Calculated properties

An inhibitor layer of acetylacetone (enol) (bound by Hacac + OH* → C5H7O2* + H2O) on amorphous Al2O3 with 7.2 OH per nm² (1.11 nm² cell, 0.9 molecules per nm²) was studied in r2SCAN+rVV10 (remark: one patch of a glass that a learned potential made; the slab has a lower form), where its mean length of the O-Al bonds to the surface equals 1.88 Å, its mean Bader charge of a molecule's largest adsorbed fragment equals -0.89 e and its change in the cell's dipole moment from the uninhibited surface (positive if its positive end points outward) equals 0.63 e Å.